WRuNiSi3 (R3m), (11-20) surface, 7.8 Å film by LDA (remark: doubtful: it includes the strain energy of another functional's geometry) -> surface energy γ 2.03 J m⁻²
CdPt₂Ca₂ (010) (Immm), t_film = 5.8 Å by HSE06 (remark: doubtful: it includes the strain energy of another functional's geometry) -> surface energy γ 1.00 J m⁻²
In2AsSb (P4/nmm), (101) surface, 8.5 Å film by r²SCAN+D3(BJ) -> surface energy γ 0.54 J m⁻²
PtLaBN (100) (P4/nmm), t_film = 5.7 Å by PBEsol -> surface energy γ 1.77 J m⁻²
HgSnS (P21/m), (010) surface, 11.9 Å film by PBEsol+D3 (remark: doubtful: it includes the strain energy of another functional's geometry) -> surface energy γ 0.51 J m⁻²
Ta4Nb4Mo (I4/mmm), (110) surface, 13.8 Å film by HSE06 (remark: doubtful: it includes the strain energy of another functional's geometry) -> surface energy γ 2.40 J m⁻²
RuMgAs (101̄0) (P6̄2m), t_film = 17.3 Å by LDA (remark: doubtful: it includes the strain energy of another functional's geometry) -> surface energy γ 1.61 J m⁻²
scandium monosulphide (ScS) (P6₃/mmc), (112̄0) facet, t_film = 9.0 Å by PET-MAD-S 1.6 (machine-learned potential) -> surface energy γ 1.22 J m⁻²
Al₄Ni₃Pt (100) (I4/mmm), t_film = 6.2 Å by HISS (remark: doubtful: it includes the strain energy of another functional's geometry) -> surface energy γ 1.69 J m⁻²
CaIr2Sn2 (P4/nmm), (110) surface, 6.5 Å film by SCAN+rVV10 (remark: doubtful: it includes the strain energy of another functional's geometry) -> surface energy γ 1.34 J m⁻²
ZrHfSbAs (112̄0) (P3̄m1), t_film = 7.7 Å by HSE06 (remark: doubtful: it includes the strain energy of another functional's geometry) -> surface energy γ 1.48 J m⁻²
Ti5In2Bi (I4/mmm), (100) surface, 6.3 Å film by HISS (remark: doubtful: it includes the strain energy of another functional's geometry) -> surface energy γ 1.56 J m⁻²
RuWO₄ (100) (Cmmm), t_film = 6.8 Å by PBEsol -> surface energy γ 1.29 J m⁻²
NbTi (110) (Pm3̄m), t_film = 4.6 Å by HSE06 (remark: doubtful: it includes the strain energy of another functional's geometry) -> surface energy γ 1.93 J m⁻²
Al₄Cu₂Fe (101) (I4/mmm), t_film = 3.8 Å by PET-OMAD-S (machine-learned potential) -> surface energy γ 1.65 J m⁻²
CsPbAs (R3m), (010) surface, 6.5 Å film by LDA (remark: doubtful: it includes the strain energy of another functional's geometry) -> surface energy γ 0.36 J m⁻²
TiAl (R-3m), (0001) surface, 9.1 Å film by EAM (force field) -> surface energy γ 0.79 J m⁻²
La₂Sb (101) (P4/nmm), t_film = 8.2 Å by HSE06 (remark: doubtful: it includes the strain energy of another functional's geometry) -> surface energy γ 0.94 J m⁻²
alpha-dirubidium telluride (010) (Pnma), t_film = 8.2 Å by optB88-vdW (remark: doubtful: it includes the strain energy of another functional's geometry) -> surface energy γ 0.33 J m⁻²
Cu₂BeBr₄ (100) (I4̄2m), t_film = 8.4 Å by SCAN+rVV10 (remark: doubtful: it includes the strain energy of another functional's geometry) -> surface energy γ 0.23 J m⁻²
Zn₂Mg₃Sr₄ (110) (C2/m), t_film = 8.5 Å by PET-OMat-S (machine-learned potential) -> surface energy γ 0.54 J m⁻²
CoFeSi (010) (Pnma), t_film = 5.6 Å by PBEsol -> surface energy γ 2.47 J m⁻²
MoW (010) (Cmme), t_film = 8.9 Å by MACE-MPA-0 (machine-learned potential) -> surface energy γ 3.04 J m⁻²
SnPb₃Se₃Te (110) (P4mm), t_film = 9.4 Å by r2SCAN -> surface energy γ 0.25 J m⁻²